Computed values

Crystal; Case; Functional; Remark; Result
uncoated RuAl(110) substrate; ordered monolayer of the thiol C18H38S (R-SH → RS* + ½ H2, R = octadecyl), grafting density 5.32 molecules/nm², 2 per simulation cell; r²SCAN+rVV10 on rev-vdW-DF2 geometries; "this kind of calculation missed its lab check; r2SCAN+rVV10's magnetism here may be an artefact; such changes were mostly too negative"; work function change upon coating -1.47 eV
uncoated MgO(100) substrate; ordered monolayer of the sulfonic acid C8H18O3S (R-SO3H → RSO3* + H*, R = octyl, H* on a surface anion), grafting density 3.79 molecules/nm², 1 per simulation cell; r²SCAN+rVV10 on rev-vdW-DF2 geometries; "this kind of calculation missed its lab check; such changes were mostly too negative"; work function shift relative to the uncoated surface, from the vacuum potential step in the absence of band bending 0.93 eV
hydroxylated α-Al2O3(0001), with 15.3 bridging OH per nm²; ordered monolayer of the aminosilane C10H12F5NSi (O-H* + R-SiMe2(NMe2) → O-SiMe2R* + HNMe2, R = pentafluorophenyl), 3.41 molecules per nm², 2 per cell; rev-vdW-DF2; "this kind of calculation missed its lab check; such changes were mostly too negative; includes a rearrangement of the surface"; work function shift relative to the uncoated surface, from the vacuum potential step in the absence of band bending 2.80 eV
TiO2(101) (anatase, clean surface); ordered monolayer of the phosphonic acid C7H9O3P (R-PO(OH)2 → RPO3H* + H*, R = benzyl, H* on a surface anion), grafting density 2.58 molecules/nm², 1 per simulation cell; optB88-vdW on rev-vdW-DF2 geometries; "this kind of calculation missed its lab check; such changes were mostly too negative; protons moved, so the layer isn't quite the equation's product"; work function shift relative to the uncoated surface, from the vacuum potential step in the absence of band bending -0.44 eV
uncoated rutile-phase SnO2(110); ordered monolayer of the amine C10H6F17N (R-NH2 → RNH2*, R = 1H,1H,2H,2H-perfluorodecyl), grafting density 1.86 molecules/nm², 2 per simulation cell; rev-vdW-DF2; "this kind of calculation missed its lab check; sensitive to the slab's thickness; such changes were mostly too negative"; work function shift relative to the uncoated surface, from the vacuum potential step in the absence of band bending -1.31 eV
bare Pt(111) surface; ordered monolayer of C6H6O (R-OH → RO* + ½ H2, R = phenyl), grafting density 3.75 molecules/nm², 1 per simulation cell; rev-vdW-DF2; "this kind of calculation missed its lab check; such changes were mostly too negative"; work function change upon coating -2.01 eV
bare tetragonal SrTiO3(001), TiO2-ended; ordered monolayer of the thiol C12H26S (R-SH → RS* + H*, R = dodecyl, H* on a surface anion), grafting density 4.95 molecules/nm², 3 per simulation cell; BEEF-vdW on rev-vdW-DF2 geometries; "this kind of calculation missed its lab check; such changes were mostly too negative; protons moved, so the layer isn't quite the equation's product"; work function shift relative to the uncoated surface, from the vacuum potential step in the absence of band bending -0.32 eV
clean monoclinic ZrO2(-111); ordered monolayer of the carboxylic acid C7H5F9O2 (R-COOH → RCOO* + H*, R = 1H,1H,2H,2H-perfluorohexyl, H* on a surface anion), grafting density 3.38 molecules/nm², 3 per simulation cell; BEEF-vdW on rev-vdW-DF2 geometries; "this kind of calculation missed its lab check; such changes were mostly too negative"; work function shift relative to the uncoated surface, from the vacuum potential step in the absence of band bending 0.27 eV